Calculated properties

DFT-PBEsol gives In₂Al₅P₃Bi₄ in R3m an isotropic shear modulus μ (Hill approximation) of 22.19 GPa, an E_Hill of 58.12 GPa, a C11 of 83.08 GPa, a C12 of 38.15 GPa, a C13 of 29.31 GPa and a C33 of 99.36 GPa.
SevenNet-0 (machine-learned potential) gives GeSi₃C₃Sn in Cm an isotropic shear modulus μ (Hill approximation) of 60.63 GPa, an E_Hill of 160.3 GPa, a Poisson's ratio (Voigt–Reuss–Hill average) of 0.322, a theoretical Vickers hardness (H_v, empirical model) of 9.155 GPa, a speed of sound (longitudinal, polycrystalline) of 7.013 km/s and a v_t (polycrystal) of 3.592 km/s.
rev-vdW-DF2 predicts that Al2S2IBr in Cm has an isotropic shear modulus μ (Hill approximation) of 8.31 GPa, an E_Hill of 21.09 GPa and a Poisson's ratio (Voigt–Reuss–Hill average) of 0.269.
PET-OMAD-S (machine-learned potential) predicts that intermetallic CoBi in P6₃/mmc has an isotropic shear modulus μ (Hill approximation) of 56.17 GPa, an E_Hill of 144.8 GPa, a C11 of 171.9 GPa, a C12 of 86.88 GPa, a C13 of 84.12 GPa and a C33 of 177.5 GPa.
DFT-PBEsol predicts that InGa₃PSb₂As in Pmm2 has an isotropic shear modulus μ (Hill approximation) of 32.19 GPa, an E_Hill of 81.46 GPa, a highest zone-center phonon frequency of the computed cell of 310.1 cm⁻¹, a ΔE_mix vs. Pmm2 InGa₃PAs₃ and Pmm2 InGa₃PSb₃ of 30.14 meV per atom, a Poisson's ratio (Voigt–Reuss–Hill average) of 0.266 and a theoretical Vickers hardness (H_v, empirical model) of 4.860 GPa.
SevenNet-l3i5 (machine-learned potential) gives intermetallic CaY₂Al₉ in R3̄m an isotropic shear modulus μ (Hill approximation) of 19.27 GPa, an E_Hill of 52.72 GPa, a C11 of 94.39 GPa, a C12 of 55.10 GPa, a C13 of 48.97 GPa and a C33 of 104.7 GPa.
PET-OMat-S (machine-learned potential) gives Cu₂CdGeSeS₃ in P1 an isotropic shear modulus μ (Hill approximation) of 25.96 GPa, an E_Hill of 68.57 GPa, a highest zone-center phonon frequency of the computed cell of 324.8 cm⁻¹, a ΔE_mix vs. I4̄ Cu₂CdGeSe₄ and I4̄ Cu₂CdGeS₄ of 3.598 meV per atom, a Poisson's ratio (Voigt–Reuss–Hill average) of 0.321 and a speed of sound (longitudinal, polycrystalline) of 4.541 km/s.
PET-OMAD-S (machine-learned potential) gives the titanium niobium aluminum carbide TiNb₅Al₂C₄ in P3m1 an isotropic shear modulus μ (Hill approximation) of 112.2 GPa, an E_Hill of 277.0 GPa, a C11 of 305.5 GPa, a C12 of 89.40 GPa, a C13 of 120.4 GPa and a C33 of 297.2 GPa.
PET-OMAD-S (machine-learned potential) gives In₃SeS in P2/m an isotropic shear modulus μ (Hill approximation) of 16.03 GPa, an E_Hill of 42.64 GPa, a highest zone-center phonon frequency of the computed cell of 190.1 cm⁻¹, a ΔE_mix vs. R3̄m In₃Se₂ and R3̄m In₃S₂ of 4.581 meV per atom, a Poisson's ratio (Voigt–Reuss–Hill average) of 0.330 and a speed of sound (longitudinal, polycrystalline) of 3.211 km/s.
PET-OMat-S (machine-learned potential) predicts that Ir₄Pt₂NiRhAl₄ in I4mm has an isotropic shear modulus μ (Hill approximation) of 87.21 GPa, an E_Hill of 230.9 GPa, a highest zone-center phonon frequency of the computed cell of 385.8 cm⁻¹, a ΔE_mix vs. P4mm Ir₂PtNiAl₂ and P4mm Ir₂PtRhAl₂ of 11.87 meV per atom, a Poisson's ratio (Voigt–Reuss–Hill average) of 0.324 and a speed of sound (longitudinal, polycrystalline) of 4.861 km/s.
PET-OMat-S (machine-learned potential) gives Ti2Ru4IrAl3 in P4mm an isotropic shear modulus μ (Hill approximation) of 105.8 GPa, an E_Hill of 270.7 GPa, a C11 of 353.6 GPa, a C12 of 132.5 GPa, a C13 of 125.2 GPa and a C33 of 368.9 GPa.
PET-MAD-S 1.6 (machine-learned potential) gives the silver scandium fluoride Ag₅ScF₈ in C2/m an isotropic shear modulus μ (Hill approximation) of 7.34 GPa, an E_Hill of 20.96 GPa, a Poisson's ratio (Voigt–Reuss–Hill average) of 0.427, a speed of sound (longitudinal, polycrystalline) of 3.183 km/s, a v_t (polycrystal) of 1.138 km/s and a Debye characteristic temperature from elastic data of 154.7 K.